compound, symmetry, system, observed, functional, calculated bandgap energy [eV]
RbCl, "Pm-3m, cubic", +3% biaxial strain in the (111) plane, unstrained RbCl (Fm-3m): band gap = 8.3 eV, GW (G0W0@PBE), 7.39
Mg14AlSb, P-6m2, -, -, r2SCAN, 0.00
ordered W0.5Mo0.5Se2, -, isolated sheet, -, GFN1-xTB (tight binding), 1.64
GeTe, -, "isolated sheet, +3% biaxial strain in its plane", -, HSE06@PBE, 1.22
ordered In0.5Ga0.5Bi, "P-4m2, tetragonal", -, -, LDA, 0.00
KLiTa2O6, "R32, rhombohedral", -, -, HSE06@PBE, 4.36
BiSbS2I2, "Pmn21, orthorhombic", -, -, r²SCAN+rVV10, 1.82
Mg2GeSiO6, "R3, rhombohedral", +3% shear strain between [11-20] and [0001], -, PBE, 4.38